Compound, Space group, Functional, Shear modulus [GPa], Elastic modulus [GPa]
GdMgAlO4, #26, r2SCAN, 106, 267
BiAl(BO3)2, R-3c, r2SCAN, 60, 162